{"formula": "GaN (gallium nitride)", "case": "Fe–vacancy defect pair (Fe_Ga–V_N), charge +1, spin 5/2, about Cs symmetry, nucleus: Ga with 4 N at 1.94 to 1.95 Å, 3.2 Å from the atom with the most spin", "xc": "r2SCAN on HSE06 geometries", "CQ(⁶⁹Ga) [MHz]": 3.96, "net unpaired spin inside the atomic Voronoi polyhedron [electrons]": 0.015}